Computed values

monoclinic ZrO2 (P21/c), interstitial F next to interstitial H, charge +1, spin 1/2, about C1 symmetry, nucleus: Zr with 7 O at 2.07 to 2.24 Å, 2.19 Å from the atom with the most spin
functional: PBEsol on HSE06 geometries
remark: the isotropic part lacks core polarization
axial hyperfine parameter b of ⁹¹Zr (defined by A∥ = a + 2b): 0.52 MHz